Computed values

With HSE12s, we obtain for a substitutional Sn impurity at the Si site in strontium gold silicide SrAuSi in P-6m2, hexagonal (1 in 8) a D(E) averaged from about 0.4 eV below to about 0.4 eV above EF of 0.459 states/eV per atom.

Calculations on Y3In3ZrTe8 in R-3m with SG4 yield a Hill shear modulus of 22.60 GPa, an E_Hill of 53.41 GPa, an elastic stiffness c11 of 57.29 GPa, an elastic stiffness c12 of 11.44 GPa and an elastic stiffness c13 of 15.65 GPa.